First-principles data

bare (110)-oriented molybdenum surface, surface Mo atom (bonded to 10 Mo, and to Cl of the adsorbate; 0.1 Å above the adsorbate-free surface's top heavy atom; one of 7 alike) beside the adsorbed product of the step MoCl4* → MoCl3* + Cl* (earlier: MoCl5 dissociates at its bond to Cl), coverage = 0.89/nm2 by r²SCAN+rVV10 (remark: the product may have lower forms) => shortest bond length Mo-Mo 2.63 Å, longest bond length Mo-Mo 3.21 Å, bond length Mo-Cl (to the adsorbate) 2.64 Å